monoclinic Sr4GeTeI2 (space group P2/m) | r²SCAN (remark: without LO-TO splitting) | highest Γ-point phonon frequency: 165 1/cm
Cs2MgI2Cl2 (space group I4/mmm), -2.25% uniaxial strain along [100] | SCAN+rVV10 | average volume per atom: 35.8 Å3/atom